- TiIr2Ga in I4/mmm, no. 139, Ir_Ga (q = 0), supercell size: 32 atoms, reference: pure elements: r2SCAN-L (remark: doubtful: it includes the strain energy of another functional's geometry) formation energy 1.31 eV
- FeBi2HfO6 in P21/c, (010) surface, 6.0 Å film: HSE06 surface energy 0.70 J/m²
- Ca4Ir in Pm-3m, no. 221: r2SCAN+rVV10 density of states within about 0.4 eV of the Fermi level 0.606 states/eV per atom
- CaAu4Al8Si in P4mm, no. 99, Ag_Au (site 4 of 4), on 1 of 8 sublattice sites: HSE06 substitution energy 1.14 eV
- AuCu3 in I4/mmm, no. 139, Cd_Cu (site 1 of 2), on 1 of 24 sublattice sites: PBEsol substitution energy 0.20 eV
- BaSrIrO4 in Cmcm, no. 63: PBEsol volume 14.4 Å³ per atom
- V5PtC2 in Immm: AM05 density of states within about 0.4 eV of the Fermi level 0.888 states/eV per atom
- Cs2MoOBr5 in I4mm, no. 107, F_O, on 1 of 4 sublattice sites: SCAN0 (remark: doubtful: the run may have ended in a false, metastable or unconverged electronic or spin state) computed widest gap near the Fermi level 2.535 eV, computed gap between filled and empty levels 2.535 eV, largest spin moment on one atom 1.768 μB
- Au8Sn in I4/mmm, no. 139: PBEsol formation energy -0.02 eV per atom
- MnPt4Co3Ni in Imm2: SevenNet-0 (machine-learned potential) bulk modulus 196 GPa
- Ba3Nb2O7 in I4/mmm, no. 139: PBEsol+DMFT largest lasting moment of a d shell in the paramagnet 0.209 μB, largest instantaneous moment of a d shell 1.486 μB
- InGaSe2 in P-6m2, neutral In vacancy (next to 1 In and 3 Se), 48-atom cell: r2SCAN+rVV10 (remark: doubtful) net spin moment of the cell 0.333 μB, largest spin moment on one atom 0.023 μB
- Ta5Sb4 in I4/m, neutral Ta vacancy (13-fold site), 27-atom cell, Sb-rich: HSE06 (remark: doubtful: it includes the strain energy of another functional's geometry) formation energy 1.65 eV
- InGa3PAs3 in P1: r2SCAN lattice constant a 4.037 Å, lattice constant b 7.013 Å, lattice constant c 7.022 Å
- Sr3Ca4 in I4/mmm, no. 139, V_Sr (q = 0) (next to 6 Ca and 8 Sr), 35-site supercell: HISS density of states within about 0.4 eV of the Fermi level 1.022 states/eV per atom
- Cd6S4SeTe in P1, no. 1, Mn_Cd (next to 2 S, 1 Se and 1 Te), on 1 of 12 sublattice sites: r2SCAN lattice constant a 4.253 Å, lattice constant b 7.347 Å, lattice constant c 11.24 Å, mean distance from the doped site to its 4 nearest neighbours 2.541 Å, change in volume per atom -1.125 %